compound, space group, system, theory, electron work function [eV]
intermetallic Au3CuSn4(100), "C2/m, no. 12", 10.8 Å film, revPBE+D3(BJ), 4.46